DFT results

In2B2As3Sb (Cm), (010) surface, 7.4 Å film / DFT (r2SCAN) / E_surf 0.33 J/m2
Ta3NbZn4 (I4mm, no. 107) / hybrid DFT (HSE06) / computed band-gap energy 0.00 eV